Simulation summary

r2SCAN+U run on CoSb2O6 in P-31m finished: magnetic moment = 0.00 μB per atom
HSE06+D3 run on Na2SiO3 in Cmc21 finished: magnetic moment = 0.00 μB per atom
r2SCAN+rVV10 run on copper beryllium tin telluride (Cu2BeSnTe4) in Pc finished: magnetic moment = 0.00 μB per atom
r2SCAN run on RbPd4S2 in P42/mnm finished: magnetic moment = 0.00 μB per atom
r2SCAN+rVV10 run on Ti-Tc-Zn compound Ti3Tc2Zn in P-3m1 finished: magnetic moment = 0.00 μB per atom
r2SCAN run on osmium zinc germanide (Os5ZnGe4) in P4/mmm finished: magnetic moment = 0.00 μB per atom
r2SCAN+rVV10 run on rubidium tin oxide (Rb2SnO2) in P-1 finished: magnetic moment = 0.00 μB per atom
r2SCAN run on Mn6Co5Ga in Cm finished: magnetic moment = 1.50 μB per atom
r2SCAN run on Ti10GeSb6 in P-31m finished: magnetic moment = 0.00 μB per atom
r2SCAN+rVV10 run on ZnAg2SiTe2Se2 in C2 finished: magnetic moment = 0.00 μB per atom
r2SCAN run on half-Heusler RhZrSb finished: magnetic moment = 0.00 μB per atom
r2SCAN run on Mg8Hg3OsS12 in P1 (remark: the magnetic order is undecided) finished: magnetic moment = 0.08 μB per atom
r2SCAN run on tantalum aluminum carbide (Ta4Al2C) in Fd-3m finished: magnetic moment = 0.00 μB per atom
r2SCAN run on La-Mg-Rh compound LaMgRh in Pnma finished: magnetic moment = 0.00 μB per atom
r2SCAN+rVV10 run on Sc-Co-Ag-Sn compound Sc2CoAgSn2 in P3m1 finished: magnetic moment = 0.00 μB per atom
r2SCAN run on titanium vanadium carbide (TiV5C3) in C2/m finished: magnetic moment = 0.00 μB per atom
r2SCAN run on Hf2Sb2H in P-4m2 finished: magnetic moment = 0.00 μB per atom
r2SCAN+rVV10 run on Hf2Y2O5Se2 in I4/mmm finished: magnetic moment = 0.00 μB per atom
r2SCAN run on Ti9O2N4 in C2/m finished: magnetic moment = 0.00 μB per atom
r2SCAN run on alpha-NbO2 in I41/a finished: magnetic moment = 0.00 μB per atom
r2SCANh run on tetragonal Ru2Ge3 finished: magnetic moment = 0.00 μB per atom
r2SCAN run on LiWO6As in Pna21 finished: magnetic moment = 0.00 μB per atom
HSE06 run on strontium zinc oxide (SrZn2O3) in Immm finished: magnetic moment = 0.00 μB per atom
r2SCAN+U+rVV10 run on barium copper fluoride (Ba2CuF6) in Cmce (remark: the magnetic order is undecided) finished: magnetic moment = 0.11 μB per atom
r2SCAN run on MoTe7S8O32 in P1 (remark: the magnetic order is undecided) finished: magnetic moment = 0.04 μB per atom
r2SCAN run on Ti3Zr12PtPb16O48 in P1 finished: magnetic moment = 0.00 μB per atom
r2SCAN run on potassium indium sulfide (KIn5S7) in P21/m finished: magnetic moment = 0.00 μB per atom
r2SCAN run on Cu2SeCl in I-42d finished: magnetic moment = 0.00 μB per atom
r2SCAN+rVV10 run on MgCu2SiTe3Se in Cm finished: magnetic moment = 0.00 μB per atom
r2SCAN run on Sr-Cu-Ga compound SrCu6Ga6 in Immm finished: magnetic moment = 0.00 μB per atom
r2SCAN run on K3SiS3 in C2/m finished: magnetic moment = 0.00 μB per atom
r2SCAN run on ζ-Ti4N3 finished: magnetic moment = 0.00 μB per atom